DFT results

Q: What does scalar-relativistic MP2 give for a free pair of neutral rubidium and indium atoms (state: lowest found, energy reference: free atoms) (remark: not checked against measurements)?
A: The interaction energy (0.4 Å apart) is 5169.5 eV, the interaction energy (0.45 Å apart) is 3643.5 eV, the interaction energy (0.5 Å apart) is 2649.2 eV, the interaction energy (0.6 Å apart) is 1518.2 eV, the interaction energy (0.7 Å apart) is 919.5 eV and the interaction energy (0.8 Å apart) is 559.7 eV.

Task: estimate the scalar-relativistic CCSD(T) result for an isolated pair of neutral Mn and Ag atoms (lowest electronic state found, relative to the separate atoms) (remark: not checked against measurements).
Answer: interaction energy (0.7 Å apart) 567.5 eV, interaction energy (0.8 Å apart) 331.4 eV, interaction energy (0.9 Å apart) 203.0 eV, interaction energy (1 Å apart) 128.6 eV, interaction energy (1.1 Å apart) 83.53 eV and interaction energy (1.3 Å apart) 37.13 eV

Q: What does scalar-relativistic r2SCAN give for an isolated pair of neutral Si and Rb atoms (lowest electronic state found, relative to the separate atoms) (remark: not checked against measurements)?
A: The interaction energy (0.5 Å apart) is 1071.7 eV, the interaction energy (0.6 Å apart) is 605.4 eV, the interaction energy (0.7 Å apart) is 365.2 eV, the interaction energy (0.8 Å apart) is 237.2 eV, the interaction energy (0.9 Å apart) is 161.6 eV and the interaction energy (1 Å apart) is 112.3 eV.

Q: What does scalar-relativistic LDA give for a free pair of neutral nitrogen and cadmium atoms (state: lowest found, energy reference: free atoms) (remark: not checked against measurements)?
A: The interaction energy (0.45 Å apart) is 938.3 eV, the interaction energy (0.5 Å apart) is 695.1 eV, the interaction energy (0.6 Å apart) is 383.0 eV, the interaction energy (0.7 Å apart) is 217.3 eV, the interaction energy (0.8 Å apart) is 128.5 eV and the interaction energy (0.9 Å apart) is 78.57 eV.